Computed values

PNO2F6 (C2/m)
functional: HSE06+D3
minimum first-shell distance around O: 1.122 Å
d_max from O to its first coordination shell: 1.122 Å

β-lithium orthotantalate
functional: HSE
minimum first-shell distance around O: 1.881 Å
d_max from O to its first coordination shell: 2.234 Å

C13H10N4O5 (C2)
functional: r²SCAN+D3(BJ)
minimum first-shell distance around O: 1.223 Å
d_max from O to its first coordination shell: 1.233 Å

baddeleyite-type titania (P21/c)
functional: HSE
minimum first-shell distance around O: 1.861 Å
d_max from O to its first coordination shell: 2.223 Å